Computed values

Task: estimate the r²SCAN result for MgMn2Sb2 (P-3m1).
Answer: density 5.20 g/cm3 and crystal binding energy relative to isolated atoms 2.92 eV/atom